DFT results

Formula, Space group, Case, Functional, Result
GeC, P-6m2, "(11-20) surface, 8.0 Å film", HSE06, calculated band gap 0.00 eV
Ti3Se4, C2/m, "(110) surface, 10.0 Å film", PBEsol, work function 4.55 eV